First-principles data

When a Sb_Ru center (site 1 of 3) in Ru3IrO8 [Pmmm, no. 47] (1-in-6 replacement) is calculated with PW91, the density of states N(E) averaged over approximately EF ± 0.4 eV is 0.556 states/eV per atom.

When a neutral V_Au center in FeSi-type AuBe (simulation box of 32 atoms) is calculated with DFT (r2SCAN), the density of states N(E) averaged over approximately EF ± 0.4 eV is 0.256 states/eV per atom.

When CsTiICl2 [P4/mmm, no. 123] is calculated with RPBE, the density of states N(E) averaged over approximately EF ± 0.4 eV is 0.565 states/eV per atom, the spin polarization ratio near the Fermi energy is 99.75 % and the largest local spin magnetic moment μ_spin is 1.638 μ_B.

When LiAlPI [R3m, no. 160] is calculated with DFT (PBE), the density of states N(E) averaged over approximately EF ± 0.4 eV is 0.189 states/eV per atom.